DFT results

[DD-PBE0 on HSE06 geometries] hafnon (HfSiO4), Al_Si defect, charge 0, spin 1/2, about Cs symmetry, nucleus: O with 1 Si at 1.63 Å and 2 Hf at 2.11 to 2.30 Å, 2.79 Å from the atom with the most spin, mean of 2 alike (remark: a lower, rearranged state exists): ¹⁷O Fermi contact term = -4.75 MHz, A_dip(¹⁷O) (A∥ = A_iso + 2A_dip) = -5.05 MHz, electric quadrupole interaction constant eQV_zz/h of O-17 = 2.94 MHz, site spin magnetisation (Voronoi-cell integration) = 0.026 electrons
[DD-PBE0 on HSE06 geometries] alpha-quartz SiO2 (P3221), C_O defect, charge 0, spin 1, about C1 symmetry, nucleus: O with 2 Si at 1.61 to 1.62 Å, 2.73 Å from the atom with the most spin: ¹⁷O Fermi contact term = -12.3 MHz, A_dip(¹⁷O) (A∥ = A_iso + 2A_dip) = -1.98 MHz, electric quadrupole interaction constant eQV_zz/h of O-17 = -5.22 MHz, site spin magnetisation (Voronoi-cell integration) = 0.030 electrons
[DD-PBE0 on HSE06 geometries] beta-Si3N4 (P63/m), nearest-neighbor V_N–O_N pair, charge -1, spin 1/2, on the N site with 3 Si at a mean 1.73 Å and the N site with 3 Si at a mean 1.74 Å, about Cs symmetry, nucleus: O with 2 Si at 1.64 to 1.65 Å, part of the defect, 2.77 Å from the atom with the most spin: ¹⁷O Fermi contact term = -23.2 MHz, A_dip(¹⁷O) (A∥ = A_iso + 2A_dip) = -2.07 MHz, electric quadrupole interaction constant eQV_zz/h of O-17 = -5.42 MHz, site spin magnetisation (Voronoi-cell integration) = 0.028 electrons
[PBEsol on HSE06 geometries] InGaZnO4 (P2/m), nearest-neighbor O_i–Hf_In pair, Ga and Zn ordered in rows, charge 0, spin 1/2, on the In site with 6 O at a mean 2.19 Å, about Cs symmetry, nucleus: O with 1 O at 2.02 Å, 1 Zn at 2.07 Å, 1 Hf at 2.08 Å and 1 In at 2.08 Å, part of the defect and with the most spin, mean of 2 alike (remark: this charge is never the stable one): ¹⁷O Fermi contact term = -46.9 MHz, A_dip(¹⁷O) (A∥ = A_iso + 2A_dip) = -73.8 MHz, electric quadrupole interaction constant eQV_zz/h of O-17 = -4.61 MHz, site spin magnetisation (Voronoi-cell integration) = 0.455 electrons
[r²SCAN on HSE06 geometries] m-HfO2, nearest-neighbor V_O–Al_Hf pair, charge +2, spin 1/2, on the O site with 3 Hf at a mean 2.08 Å, about C1 symmetry, nucleus: O with 3 Hf at 2.02 to 2.21 Å, 2.56 Å from the atom with the most spin (remark: in a test radical the isotropic part was over 25% off the all-electron value): ¹⁷O Fermi contact term = -17.8 MHz, A_dip(¹⁷O) (A∥ = A_iso + 2A_dip) = -11.2 MHz
[DD-PBE0 on HSE06 geometries] zircon-type ZrSiO4, V_Si defect, charge -3, spin 1/2, about Cs symmetry, nucleus: O with 1 Si at 1.62 Å and 2 Zr at 2.27 to 2.28 Å, 2.23 Å from the atom with the most spin (remark: this charge is never the stable one): ¹⁷O Fermi contact term = -76.2 MHz, A_dip(¹⁷O) (A∥ = A_iso + 2A_dip) = -13.0 MHz, electric quadrupole interaction constant eQV_zz/h of O-17 = -3.79 MHz, site spin magnetisation (Voronoi-cell integration) = 0.078 electrons
[r²SCAN on HSE06 geometries] β-Ga2O3, Mg_Ga defect, charge +1, spin 1, on the Ga site with 6 O at a mean 2.00 Å, about C1 symmetry, nucleus: O with 2 Ga at 1.90 Å and 1 Mg at 2.07 Å, 3.0 Å from the atom with the most spin (remark: in a test radical the isotropic part was over 25% off the all-electron value): ¹⁷O Fermi contact term = -43.8 MHz, A_dip(¹⁷O) (A∥ = A_iso + 2A_dip) = -40.0 MHz
[HSE06] theta-Al2O3, H_i defect, charge 0, spin 1/2, about Cs symmetry, nucleus: O with 1 H at 1.52 Å and 3 Al at 1.78 to 1.92 Å, 1.52 Å from the atom with the most spin (remark: this charge is never the stable one): ¹⁷O Fermi contact term = -137 MHz, A_dip(¹⁷O) (A∥ = A_iso + 2A_dip) = -31.7 MHz, electric quadrupole interaction constant eQV_zz/h of O-17 = -0.55 MHz, nuclear quadrupole coupling asymmetry η = 0.51, site spin magnetisation (Voronoi-cell integration) = 0.191 electrons, integrated s spin density inside the atomic PAW sphere = 0.016 electrons
[DD-PBE0 on HSE06 geometries] tetragonal SrTiO3 (I4/mcm), Cu_Ti defect, charge -1, spin 1, about C1 symmetry, nucleus: O with 1 Ti at 1.88 Å, 1 Cu at 1.99 Å and 3 Sr at 2.65 to 2.73 Å, 1.99 Å from the atom with the most spin, mean of 3 alike (remark: some of the distortion may be the host's own): ¹⁷O Fermi contact term = -28.3 MHz, A_dip(¹⁷O) (A∥ = A_iso + 2A_dip) = -10.5 MHz, electric quadrupole interaction constant eQV_zz/h of O-17 = -3.53 MHz, site spin magnetisation (Voronoi-cell integration) = 0.119 electrons
[PBEsol on HSE06 geometries] ZnO, nearest-neighbor V_Zn–Sn_Zn pair, charge +2, spin 1, about Cs symmetry, nucleus: O with 4 Zn at 1.95 to 1.99 Å, 3.0 Å from the atom with the most spin, mean of 2 alike: ¹⁷O Fermi contact term = -1.28 MHz, A_dip(¹⁷O) (A∥ = A_iso + 2A_dip) = -4.09 MHz, electric quadrupole interaction constant eQV_zz/h of O-17 = -0.54 MHz, site spin magnetisation (Voronoi-cell integration) = 0.054 electrons
[PBEsol on HSE06 geometries] bixbyite In2O3 (Ia-3), Zn on In's site, charge +1, spin 1, on the In site with 6 O at a mean 2.19 Å, about C2 symmetry, nucleus: O with 3 In at 2.16 to 2.27 Å, with the most spin, mean of 2 alike (remark: a lower, rearranged state exists): ¹⁷O Fermi contact term = -11.1 MHz, A_dip(¹⁷O) (A∥ = A_iso + 2A_dip) = -39.5 MHz, electric quadrupole interaction constant eQV_zz/h of O-17 = -6.80 MHz, site spin magnetisation (Voronoi-cell integration) = 0.537 electrons
[r²SCAN on HSE06 geometries] monoclinic ZrO2, Si_Zr defect, charge -1, spin 1/2, about C1 symmetry, nucleus: O with 1 Si at 1.66 Å and 2 Zr at 2.13 to 2.22 Å, 1.66 Å from the atom with the most spin (remark: in a test radical the isotropic part was over 25% off the all-electron value): ¹⁷O Fermi contact term = -63.8 MHz, A_dip(¹⁷O) (A∥ = A_iso + 2A_dip) = -8.38 MHz
[PBEsol on HSE06 geometries] alpha-quartz GeO2 (P3121), B_Ge defect, charge +1, spin 1, about C1 symmetry, nucleus: O with 1 B at 1.56 Å and 1 Ge at 1.90 Å, with the most spin (remark: a lower, rearranged state exists): ¹⁷O Fermi contact term = -10.1 MHz, A_dip(¹⁷O) (A∥ = A_iso + 2A_dip) = -39.3 MHz, site spin magnetisation (Voronoi-cell integration) = 0.630 electrons
[HSE06] HfZrO4 (Pc), Al_Hf defect, polar orthorhombic phase, Hf and Zr in alternate (001) planes, charge +1, spin 1, about C1 symmetry, nucleus: O with 1 Hf at 2.02 Å, 1 Zr at 2.12 Å and 1 O at 2.26 Å, 2.78 Å from the atom with the most spin (remark: a lower, rearranged state exists): ¹⁷O Fermi contact term = -21.8 MHz, A_dip(¹⁷O) (A∥ = A_iso + 2A_dip) = -48.4 MHz, electric quadrupole interaction constant eQV_zz/h of O-17 = -10.4 MHz, nuclear quadrupole coupling asymmetry η = 0.28, site spin magnetisation (Voronoi-cell integration) = 0.609 electrons, integrated s spin density inside the atomic PAW sphere = 0.010 electrons
[PBEsol on HSE06 geometries] MgO, V_Mg defect, charge 0, spin 1, about D4h symmetry, nucleus: O with 5 Mg at 2.01 to 2.06 Å, 3.05 Å from the atom with the most spin, mean of 4 alike (remark: HSE06, which gave the structure, may spread the hole too far): ¹⁷O Fermi contact term = -1.83 MHz, A_dip(¹⁷O) (A∥ = A_iso + 2A_dip) = 3.69 MHz, site spin magnetisation (Voronoi-cell integration) = 0.096 electrons
[DD-PBE0 on HSE06 geometries] anatase TiO2, Cu_Ti defect, charge +1, spin 2, about Cs symmetry, nucleus: O with 2 Ti at 1.91 to 1.93 Å and 1 Cu at 1.94 Å, 1.94 Å from the atom with the most spin (remark: a lower, rearranged state exists): ¹⁷O Fermi contact term = -15.6 MHz, A_dip(¹⁷O) (A∥ = A_iso + 2A_dip) = -5.20 MHz, electric quadrupole interaction constant eQV_zz/h of O-17 = -4.00 MHz, site spin magnetisation (Voronoi-cell integration) = 0.132 electrons